Simulation summary

Fe3AlGe2 in P6/mmm, spins ferromagnetic by rMS-RPBEl -> calculated energy band gap 0.0 eV
CdZnS2 in P-4m2, -1.6% biaxial strain in the (110) plane by PET-OMat-S (machine-learned potential) -> energy difference ΔE with respect to the unstrained lattice 2.651 meV/atom, average of the two in-plane principal stresses (tension taken as positive) -1.150 GPa